First-principles data

transition-state theory on r2SCAN+rVV10 run on amorphous Al2O3 with 7.2 OH/nm², reaction O-H* + AsH3 → O-AsH2* + H2 (with that O pulled off the surface in the product's settled form, so that the unit has no bond to the surface), 1.11 nm² slab cell, gas phase at 10 Pa (remark: this method missed its lab check on sticking probabilities; a lower path may exist; one patch of a glass that a learned potential made; the slab has a lower form) finished: E_a(from adsorbed state, 250 °C) in the Arrhenius rate law = 1.82 eV, log10 of the pre-exponential factor for the reaction from the adsorbed state in s⁻¹ at 250 °C = 11.1, log10 of the first-order rate constant for reaction of the adsorbed species, in s⁻¹, at 250 °C = -6.4, lg of the reactive collision probability at the surface at 250 °C = -18.7
optB88-vdW//r2SCAN+rVV10 run on amorphous HfO2 with 6.7 OH/nm², reaction [C6H6N]* + Hf(NO3)4 → NO3* + [C6H6N]Hf(NO3)3 at a full inhibitor layer of aniline (bound by aniline + OH* → C6H6N* + H2O; 4.2 per nm²), 1.19 nm² of surface per supercell (remark: not checked against measurements; from a constrained structure, not a true saddle; one patch of a glass that a learned potential made; the true top may be higher) finished: E_TS relative to the separated reactants = 0.76 eV
transition-state theory on rev-vdW-DF2//r2SCAN+rVV10 run on bare Mo(110), MoF6 adsorbed on a full inhibitor layer of butanethiol (bound by BuSH → C4H9S* + ½ H2; 5.9 per nm²), less one molecule per cell,, 1.54 nm² cell (remark: not checked against measurements; with estimated vibrations) finished: E_a(molecular desorption, 400 °C) in the Arrhenius rate law = 1.65 eV, log10 of the rate coefficient for molecular desorption in s⁻¹ at 250 °C = 0.3, log10 of the rate coefficient for molecular desorption in s⁻¹ at 400 °C = 3.9, log10 of the rate coefficient for molecular desorption in s⁻¹ at 550 °C = 6.1
transition-state theory on r2SCAN+rVV10 run on Si(100)-(2×1), with one NH2 and one H on each dimer, and every NH2 on the same side of the row, reaction [C4H9S]* + HfCl4 → Cl* + [C4H9S]HfCl3 at a full inhibitor layer of butanethiol (bound by BuSH + NH2* → C4H9S* + NH3; 3.4 per nm²), less one molecule per cell,, 1.18 nm² cell, gas at 10 Pa (remark: not checked against measurements; an unconfirmed saddle; the separated products may be too high; with estimated vibrations) finished: log10 of the site-normalised net rate (s⁻¹) at 150 °C, parallel reactions not considered = -4.4, log10 of the site-normalised net rate (s⁻¹) at 250 °C, parallel reactions not considered = -1.3, log10 of the site-normalised net rate (s⁻¹) at 350 °C, parallel reactions not considered = -1.2
rev-vdW-DF2//r2SCAN+rVV10 run on bare W(110), HfCl4 adsorbed on a full inhibitor layer of aniline (bound by aniline → C6H6N* + ½ H2; 2.7 per nm²), less one molecule per cell,, 1.48 nm² cell (remark: not checked against measurements) finished: E_ads of the molecule (negative = bound) = -2.31 eV
rev-vdW-DF2//r2SCAN+rVV10 run on H/Si0.5Ge0.5(100)-(2×1) (two H per dimer, one on each atom), reaction Si-H* + GeCl4 → Si-Cl* + GeHCl3, 1.22 nm² of surface per supercell (remark: not checked against measurements; one random arrangement of the alloy) finished: reaction energy before product desorption, relative to the separated reactants = -0.68 eV, energy of the separated products relative to the separated reactants = -0.43 eV, E_des of the gaseous product = 0.25 eV
transition-state theory on HSE06-D3(BJ)//r2SCAN+rVV10 run on amorphous InGaZnO4 with 6.9 OH/nm², reaction O-H* + MoF6 → O-MoF5* + HF (with that O pulled off the surface in the product's settled form), 1.16 nm² slab cell, gas phase at 10 Pa (remark: r2SCAN+rVV10 missed its lab check on sticking probabilities; a lower, reacted state exists; includes a rearrangement of the surface; one patch of a glass that a learned potential made; other bonds change too; the slab has a lower form; with estimated vibrations) finished: log10 of the site-normalised net rate (s⁻¹) at 150 °C, parallel reactions not considered = 2.7, log10 of the site-normalised net rate (s⁻¹) at 250 °C, parallel reactions not considered = 4.1, log10 of the site-normalised net rate (s⁻¹) at 350 °C, parallel reactions not considered = 4.2, log10 of the site-normalised net rate (s⁻¹) at 450 °C, parallel reactions not considered = 4.1
optB88-vdW//r2SCAN+rVV10 run on amorphous SiO2 surface with 4.1 F atoms per nm², reaction MoOCl4 → MoOCl4* (with its Mo=O added across a bond of the surface's Si, which opens), 1.45 nm² of surface per supercell (remark: r2SCAN+rVV10 missed its lab check on barriers; a higher saddle may lie on the way; one patch of a glass that a learned potential made; the slab has a lower form) finished: energy barrier with respect to the adsorbed state = 1.38 eV, E_TS relative to the separated reactants = 0.52 eV